DFT results

Pd2CoNi4 intermetallic (Imm2) | HSE06 hybrid DFT | net spin moment: 0.88 μB/atom
Sr2STe (P4/nmm) | DD-r2SCANH | calculated minimum direct band gap: 3.446 eV